Computed values

We ran r2SCAN ΔSCF on r2SCAN+rVV10 geometries on a surface Ru atom (bonded to H, 6 Al and 4 Ru; level with the adsorbate-free surface's top heavy atom; one of 2 alike) beside reacted Ru(EtCp)2 (split into C14H17Ru (on Al and Ru) and H (on Ru)) on clean RuAl(110) surface (coverage 1.00 per nm²) (remark: its lab check passed, but had no case like this; its calibration, in a metal, may not carry over; other products may be lower) and found that its Ru 3d5/2 core-level binding energy (CLBE, Fermi-level reference, aligned to one measured peak) is 278.60 eV.
We ran PBEsol ΔSCF on r2SCAN+rVV10 geometries on a surface Ru atom (bonded to 9 Ru, and to N of the adsorbate; 0.1 Å above the adsorbate-free surface's top heavy atom; one of 4 alike) beside the adsorbed product of the step N2H4 → NH2* + NH2* (N2H4 dissociates at its N-N bond) on bare Ru(0001) (coverage 0.99 per nm²) (remark: the product may have lower forms) and found that its Ru 3d5/2 core-level binding energy (CLBE, Fermi-level reference, aligned to one measured peak) is 279.86 eV and its EB(Ru 3d5/2) − EB(substrate Ru 3d5/2) is -0.14 eV.